Task: estimate the r²SCAN result for monoclinic HfNbAu6 (space group #12).
Answer: abs. cross section per particle volume (small sphere in water, 400–700 nm) 15 μm²/μm³ and abs. cross section per particle volume (small sphere in water, 700–1350 nm) 5.9 μm²/μm³